First-principles data

Calculations on triclinic RbNaP2O6 (space group P1) with HSE06 yield a computed least direct gap of 6.89 eV.
With HSE06, we obtain for tetragonal BeP2N4 (space group I-4) a computed least direct gap of 5.17 eV, a density of 3.33 g/cm³ and an energy above competing phases of 109 meV/atom.
Calculations on cubic Ca3La2Ge3O12 (space group Ia-3d) with HSE06 yield a computed least direct gap of 4.78 eV.
Calculations on monoclinic NbS2Cl2 (space group C2/m) with HSE06 yield a computed least direct gap of 2.40 eV.